Simulation summary

crystal & symmetry & system & method & remark & top optical phonon [cm⁻¹] \\
\hline
ordered MoS$_{1.25}$Se$_{0.75}$ & No. 156 & - & r²SCAN+D3(BJ) & without LO-TO splitting & 467 \\
Si$_2$Ge$_3$C & No. 44 & +1% biaxial strain parallel to (001) & DFT-r2SCAN & without LO-TO splitting & 643 \\
TaPd2Ni & P4/mmm & - & DFT-HSE06 & without LO-TO splitting & 224 \\
Al$_2$InP$_3$ & No. 119 & under an applied pressure of 2 GPa & DFT-r2SCAN & without LO-TO splitting & 449 \\